First-principles data

V$_{2}$Na$_{2}$As$_{2}$O (I4/mmm) by r2SCAN meta-GGA -> crystallographic density D$_{x}$ 4.33 g/cm^3, E$_{compound}$ − E$_{competing}$ phases -20 meV/atom, cohesive energy 4.01 eV atom⁻¹, DOS at the Fermi level 0.36 per eV per atom